Simulation summary

According to PBEsol, Mg2CdZnSe4 (space group P4/mmm) (-0.75% biaxial strain in the (110) plane) has an average volume per atom of 20.2 Å³ per atom.